Crystal, Space group, Case, Method, DOS near E_F (about ±0.2 eV) [states/eV per atom], Spin polarization near the Fermi level [%], Highest spin moment of any atom [Bohr magnetons]
tetragonal Co5 Nb1 Sc4(101), No. 123, 12.1 Å slab, HSE06, 0.344, 15.59, 2.202